{"compound": "transition state of the gas-phase reaction Ru(dmpd)2 + C6H5OH → Ru(OC6H5)(dmpd) + Hdmpd", "system": "singlet path; second reactant: a molecular model of a phenolic hydroxyl; surface modeled: an oxidised carbon mask, or a resist; Hdmpd: 2,4-dimethyl-1,3-pentadiene, dmpd: 2,4-dimethylpentadienyl", "method": "ωB97X-D3(BJ)", "magnitude of the imaginary vibrational frequency [cm^-1]": 1377, "Hirshfeld charge of the first reactant fragment [e]": 0.10}